Simulation summary

r²SCAN gives an O atom (bonded to 2 In and 1 Ga; to 2 In, 1 Ga and 1 Zn without the defect; 2.77 Å from the defect) at an O vacancy (charge +2; the missing O was bonded to 3 In; nearest metals In at 1.9 Å, In at 2.3 Å, In at 2.3 Å, Ga at 3.0 Å and Ga at 3.5 Å) in amorphous phase of InGaZnO₄ (3 K/ps quench) (remark: not checked against measurements; a learned potential made the glass; without the cell's charged background, about 0.2 eV higher per unit of positive charge; with the core hole its sign may differ) an initial-state O 1s binding-energy shift (relative to its element's mean in the defect-free film) of -0.03 eV and an initial-state O 1s binding-energy shift (relative to the same atom without the defect) of 0.07 eV.
r²SCAN predicts that an O atom (bonded to 4 In; 3.47 Å from the defect) at an O vacancy holding one H (charge -1; as H on metal; the missing O was bonded to 3 In and 1 Ga; nearest metals In at 1.8 Å, In at 2.4 Å, Ga at 2.6 Å, In at 3.5 Å and In at 3.6 Å) in amorphous multicomponent oxide with In, Ga and Zn cations in a mole ratio of 2:1:1 (remark: not checked against measurements; a learned potential made the glass; it may ionize in a larger cell; metals trap two of the electrons, and in HSE06 such forms are almost never as stable as charge +1; includes a lasting rearrangement of the glass; without the cell's charged background, about 0.2 eV higher per unit of positive charge; with the core hole its sign may differ) has an initial-state O 1s binding-energy shift (relative to its element's mean in the defect-free film) of -0.29 eV and an initial-state O 1s binding-energy shift (relative to the same atom without the defect) of -0.23 eV.
r²SCAN gives an O atom (bonded to 1 Ga and 3 Zn; 3.92 Å from the defect) at an O vacancy holding one H (charge +1; as H on metal; the missing O was bonded to 2 Ga and 1 Zn; nearest metals Ga at 1.7 Å, Zn at 2.9 Å, Ga at 3.0 Å, Zn at 3.4 Å and Zn at 3.4 Å) in gallium zinc oxide (amorphous, 1 Ga per 2 Zn) (remark: not checked against measurements; a learned potential made the glass; without the cell's charged background, about 0.2 eV higher per unit of positive charge; with the core hole its sign may differ) an initial-state O 1s binding-energy shift (relative to its element's mean in the defect-free film) of 0.22 eV and an initial-state O 1s binding-energy shift (relative to the same atom without the defect) of -0.24 eV.